First-principles data

At the AM05 level, Ruddlesden–Popper Sr3Ti2O7 (I4/mmm) (+1% biaxial strain in the (001) plane) shows an electron effective mass of 0.60 mₑ.
At the r²SCAN level, AlCdTe4Tl (No. 82) (on the lattice of CdAlInTe4) shows an electron effective mass of 0.36 mₑ.
According to PBEsol, InN2Y (No. 12) (C2/m order) has an electron effective mass of 0.10 mₑ.
At the r²SCAN level, MgSc2O4 (Fd-3m) shows an electron effective mass of 0.90 mₑ.
According to r2SCAN+rVV10, GeS4Sb2 (No. 160) (+1% uniaxial strain along [0001]) (remark: doubtful: the gap is so narrow that the bands may be inverted) has an electron effective mass of 0.26 mₑ.
According to r²SCAN, O7ScSi2Y (No. 5) (+3.6% biaxial strain in the (001) plane) (remark: doubtful) has an electron effective mass of 1.29 mₑ.
At the PBEsol level, Al2LuO6Sc (No. 187) shows an electron effective mass of 0.31 mₑ.
According to PBE, β-NOTa (No. 14) has an electron effective mass of 0.84 mₑ.